DFT results

r2SCAN+rVV10 gives Sr6Bi2AsP in P21/c an electron DOS mass m_de of 0.15 m_e, an effective DOS N_c (T = 300 K) of 1.5e+18 per cm³, an energy separation to the next conduction band of 0.48 eV, a m_h* of 1.1 m_e, a hole DOS mass m_dh of 1.1 m_e and a N_v at 300 K of 3e+19 per cm³.

r2SCAN+U predicts that LaMoF6 in C2/m has an electron DOS mass m_de of 42 m_e, an effective DOS N_c (T = 300 K) of 6.7e+21 per cm³, an energy offset of the next same-spin conduction band of 0.00 eV, a separation between E_c↑ and E_c↓ of 0.00 eV, a m_h* of 6.2 m_e and a hole DOS mass m_dh of 5.5 m_e.

r2SCAN+rVV10 predicts that CdCuAg₂Br₆ in P1 has an electron DOS mass m_de of 7.0 m_e, an effective DOS N_c (T = 300 K) of 4.7e+20 per cm³, an energy offset of the next same-spin conduction band of 1.70 eV, a m_h* of 4.3 m_e, a hole DOS mass m_dh of 6.9 m_e and a N_v at 300 K of 4.5e+20 per cm³.

r2SCAN+U gives Ni₂ZnK₃F₉ in P4/mmm an electron DOS mass m_de of 7.7 m_e, an effective DOS N_c (T = 300 K) of 5.4e+20 per cm³, an energy offset of the next same-spin conduction band of 0.00 eV, a m_h* of 1.2 m_e, a hole DOS mass m_dh of 2.0 m_e and a N_v at 300 K of 7.1e+19 per cm³.

r²SCAN predicts that MoDy₂O₆ in C2/c has an electron DOS mass m_de of 11 m_e, an effective DOS N_c (T = 300 K) of 8.9e+20 per cm³, an energy separation to the next conduction band of 0.00 eV, a m_h* of 2.3 m_e, a hole DOS mass m_dh of 5.9 m_e and a N_v at 300 K of 3.6e+20 per cm³.

r2SCAN+rVV10 predicts that PaRb₂At₆ in Fm3̄m has an electron DOS mass m_de of 8.3 m_e, an effective DOS N_c (T = 300 K) of 6e+20 per cm³, an energy offset of the next same-spin conduction band of 0.00 eV, a hole DOS mass m_dh of 19 m_e, a N_v at 300 K of 2.1e+21 per cm³ and a valence-band separation E_v1 − E_v2 within the VBM spin channel of 1.01 eV.

r²SCAN predicts that PaAgLi₂Se₄ in P2/m has an electron DOS mass m_de of 12 m_e, an effective DOS N_c (T = 300 K) of 9.8e+20 per cm³, an energy separation to the next conduction band of 0.10 eV, a m_h* of 0.48 m_e, a hole DOS mass m_dh of 0.61 m_e and a N_v at 300 K of 1.2e+19 per cm³.

r²SCAN predicts that Na2HfGe2O7 in P-1 has an electron DOS mass m_de of 0.45 m_e, an effective DOS N_c (T = 300 K) of 7.6e+18 per cm³, an energy separation to the next conduction band of 1.38 eV, a m_h* of 5.3 m_e, a hole DOS mass m_dh of 7.8 m_e and a N_v at 300 K of 5.4e+20 per cm³.

r2SCAN+rVV10 gives C3H8Cl5N2NaO2Os in P-1 an electron DOS mass m_de of 11 m_e, an effective DOS N_c (T = 300 K) of 9.4e+20 per cm³, an energy offset of the next same-spin conduction band of 0.05 eV, a m_h* of 49 m_e, a hole DOS mass m_dh of 14 m_e and a N_v at 300 K of 1.3e+21 per cm³.

r2SCAN+rVV10 gives PrTl₃S₃ in P2₁/m an electron DOS mass m_de of 0.56 m_e, an effective DOS N_c (T = 300 K) of 1.1e+19 per cm³, an energy separation to the next conduction band of 0.00 eV, a m_h* of 0.51 m_e, a hole DOS mass m_dh of 1.0 m_e and a N_v at 300 K of 2.5e+19 per cm³.

r²SCAN predicts that WMg₃O₆ in R3̄ has an electron DOS mass m_de of 12 m_e, an effective DOS N_c (T = 300 K) of 1.1e+21 per cm³, an energy separation to the next conduction band of 0.00 eV, a m_h* of 7.1 m_e, a hole DOS mass m_dh of 11 m_e and a N_v at 300 K of 8.8e+20 per cm³.

r²SCAN gives CsCuB₂F₈ in R3̄ an electron DOS mass m_de of 0.70 m_e, an effective DOS N_c (T = 300 K) of 1.5e+19 per cm³, an energy separation to the next conduction band of 2.34 eV and a valence-band separation E_v1 − E_v2 of 0.00 eV.